Crystal	Symmetry	Case	Theory	Remark	Result
In$_3$Sc$_2$Sr	P4/mmm	neutral Sc-on-In antisite (13-fold site), 24-atom cell, from the pure elements	PBEsol	-	formation enthalpy 1.32 eV
NbEuNaKO$_5$ (100)	P4/nmm	5.6 Å film	HSEsol	-	ionization potential (IP) 6.12 eV
SnLa$_2$SrO$_6$ (001)	P2$_1$/c	9.0 Å film	N12-SX	-	electron affinity χ 2.28 eV
InAu$_5$Cu$_3$	Imm2	-	r2SCAN+rVV10+SOC	-	average volume per atom 15.7 A^3/atom
ZnAg$_2$Ca$_3$ (100)	Cmmm	10.2 Å film	HSE06	doubtful	electronic DOS in a window of about ±0.2 eV centered on the Fermi energy 0.679 states/eV per atom
Ti$_3$CN$_2$ (100)	P4/nmm	4.5 Å film	HSE12s	-	calculated band gap 0.00 eV
Ir$_6$Hf$_3$Sc$_2$Y	Immm	-	MACE-MPA-0 (machine-learned potential)	-	average volume per atom 17.8 A^3/atom
MnMoV$_2$ (110)	F$\bar{4}$3m	6.2 Å film	SevenNet-0 (machine-learned potential)	-	E$_{surf}$ 2.99 J/m²
In$_2$Au$_3$Pt (100)	C2/m	19.0 Å film	r2SCAN	-	vacuum work function 4.49 eV
Pt$_5$Cr	Cmmm	-	PET-OMat-S (machine-learned potential)	-	bulk modulus B$_0$ 220 GPa
Pt$_2$SnTiSe$_8$	-	Fe incorporated on the Pt sublattice (site 1 of 2) in a sheet, 1 in 6	HSE06	-	calculated width of the largest electronic gap close to E$_F$ 0.842 eV; calculated energy of the lowest unoccupied state relative to the highest occupied state 0.842 eV; M$_{tot}$ per cell 2 Bohr magnetons; maximum local spin moment 2.618 Bohr magnetons
SnAg$_2$RaS$_4$	I222	neutral Sn vacancy, 32-atom cell, from the pure elements	r2SCAN+rVV10	-	formation enthalpy 5.58 eV